r²SCAN gives a neutral magnesium vacancy defect (VMg) (site 3 of 3) in tetragonal Mg6LaCu2 (P4/mmm) (72-site supercell) a density of states within about 0.4 eV of the Fermi energy of 0.524 states/eV per atom. EAM (force field) gives tetragonal Pt2PdNi6 (P4_2/mnm) an incompressibility of 198 GPa. HSE06 gives orthorhombic Fe6Ga4Si3Ge5 (Amm2) a calculated VBM–CBM gap of 0.00 eV. PBEsol+D3(BJ) predicts that an antimony-on-selenium substitution (SbSe) (6-fold site) in monoclinic Rb2BaSn2Se4 (C2/m) (on 1 of 12 sublattice sites) (remark: doubtful: it includes the strain energy of another functional's geometry) has a substitution energy E_sub of 1.79 eV.